{"formula": "MnSnTa2O8", "sg": "C2/m", "case": "nonmagnetic calculation", "xc": "r²SCAN", "remark": "doubtful: it includes the strain energy of another functional's geometry", "E − E_FM (FM-initialized reference) [meV per Mn atom]": 3264}
{"formula": "Mn2Sb (dimanganese antimonide)", "sg": "P4/nmm", "case": "nonmagnetic calculation", "xc": "PBE", "remark": "doubtful: it includes the strain energy of another functional's geometry", "E − E_FM (FM-initialized reference) [meV per Mn atom]": 74.13}
{"formula": "MnSe", "sg": "F-43m", "case": "spins alternating (001) planes", "xc": "AM05", "remark": "doubtful: it includes the strain energy of another functional's geometry", "E − E_FM (FM-initialized reference) [meV per Mn atom]": -305.8}
{"formula": "Mn2SeSO8", "sg": "Amm2", "case": "collinear AFM, moments changing sign from one (100) plane to the next", "xc": "rSCAN", "remark": "doubtful: it includes the strain energy of another functional's geometry", "E − E_FM (FM-initialized reference) [meV per Mn atom]": -18.70}
{"formula": "MnO2 (manganese dioxide)", "sg": "Pa-3", "case": "nonmagnetic calculation", "xc": "rSCAN", "remark": "doubtful: it includes the strain energy of another functional's geometry", "E − E_FM (FM-initialized reference) [meV per Mn atom]": 1486}
{"formula": "hexagonal MnPtGa", "case": "nonmagnetic calculation", "xc": "LDA", "remark": "doubtful: it includes the strain energy of another functional's geometry", "E − E_FM (FM-initialized reference) [meV per Mn atom]": 692.0}
{"formula": "Sr2MnO3Cl", "sg": "P4/nmm", "case": "nonmagnetic calculation", "xc": "rSCAN", "remark": "doubtful: it includes the strain energy of another functional's geometry", "E − E_FM (FM-initialized reference) [meV per Mn atom]": 2182}
{"formula": "MnSnSe3", "sg": "R3", "case": "nonmagnetic calculation", "xc": "PBEsol", "remark": "doubtful: it includes the strain energy of another functional's geometry", "E − E_FM (FM-initialized reference) [meV per Mn atom]": 619.7}
{"formula": "TaMnB4", "sg": "P6_3mc", "case": "collinear AFM, moments changing sign from one (0001) plane to the next", "xc": "PBE", "remark": "doubtful: it includes the strain energy of another functional's geometry", "E − E_FM (FM-initialized reference) [meV per Mn atom]": 14.06}